DFT results

hydroxylated alpha-Al2O3 (0001) carrying 15.3 × 10¹⁴ bridging OH/cm², band of the antisymmetric Si-C stretch of CH3 bonded to Si (mixed with the rock of CH3 bonded to Si; one mode per cell) at the reacting site after the step O-H* + SiMe2(NMe2)2 → O-SiMe2(NMe2)* + HNMe2, cell area 1.4 nm² by GGA-PBEsol (remark: such values missed their lab check in r2SCAN+rVV10; the product may have lower forms) -> harmonic vibrational wavenumber ν̃ 644 1/cm
OH-terminated amorphous SiO2 (4.1 OH nm⁻²), loss peak (mostly the antisymmetric C-H stretch of CH3 bonded to N) in the infrared difference spectrum (after less before, reacting groups only, field normal to the surface, 20 cm-1 line width) of the step O-H* + (O)2Hf(NEtMe)2* → (O)3Hf(NEtMe)* + HNEtMe (earlier: Hf(NEtMe)4 binds at O-H and loses NEtMe as HNEtMe, then the grafted group loses NEtMe as HNEtMe to another O-H), cell area 1.5 nm² by r2SCAN+rVV10 (remark: such values missed their lab check in r2SCAN+rVV10; one small patch, and a learned potential made the glass; the product may have lower forms) -> harmonic vibrational wavenumber ν̃ 3036 1/cm
bare Si(001)-2×1, band of the wag of SiH2 bonded to Cl and Ge (one mode per cell) at the reacting site after the step SiH3Cl(g) → SiH2Cl* + H* (at neighbouring atoms of two dimers in one row (bare Si and bare Ge)), cell area 2.4 nm² by rev-vdW-DF2 (remark: the product may have lower forms) -> harmonic vibrational wavenumber ν̃ 755 1/cm
β-Si3N4(0001) with 6.0 NH2 and 6.0 NH per nm², band of the C-C stretch of C bonded to three C and Ru (mixed with the antisymmetric deformation of CH3 bonded to C; one mode per cell) at the reacting site after the step Ru(dmbd)(CO)3 → Ru(dmbd)(CO)2* + CO (dmbd = 2,3-dimethylbutadiene), 1.5 nm² cell by GGA-PBEsol (remark: such values missed their lab check in r2SCAN+rVV10; the product may have lower forms) -> harmonic vibrational wavenumber ν̃ 1480 1/cm
OH-terminated amorphous InGaZnO4 (6.9 OH nm⁻²), band of the rock of CH3 bonded to C (mixed with the C-C stretch of CH3 bonded to C; the highest in wavenumber of 3 such; one mode per cell) at the reacting site before the step O-H* + O-SiH2(NHtBu)* → (O)2SiH2* + tBuNH2 (earlier: SiH2(NHtBu)2 binds at O-H and loses NHtBu as tBuNH2), cell area 1.2 nm² by rev-vdW-DF2 (remark: such values missed their lab check in r2SCAN+rVV10; one small patch, and a learned potential made the glass) -> harmonic vibrational wavenumber ν̃ 1187 1/cm
hydroxylated m-HfO2(-111) surface (OH coverage: 2.3 nm⁻² terminal, 2.3 nm⁻² bridging), band of the Hf-O stretch of O bonded to Hf and Si (mixed with the antisymmetric Hf-O stretch of O bonded to three Hf and Si; one mode per cell) at the reacting site after the step O-H* + SiCl4 → O-SiCl3* + HCl, cell area 1.3 nm² by rev-vdW-DF2 (remark: such values missed their lab check in r2SCAN+rVV10; the product may have lower forms) -> harmonic vibrational wavenumber ν̃ 598 1/cm